Calculated properties

am-InGaZnO$_4$, O atom (bonded to 3 In; 3.44 Å from the defect) at an O vacancy holding one H (charge +1; as H on metal; the missing O was bonded to 3 In and 1 Zn; nearest metals Zn at 1.8 Å, In at 2.1 Å, In at 2.4 Å, In at 2.5 Å and Ga at 3.6 Å) / LAK on r2SCAN geometries (remark: such values missed their lab check; a learned potential made the glass) / oxygen-17 quadrupolar coupling C_Q 4.48 MHz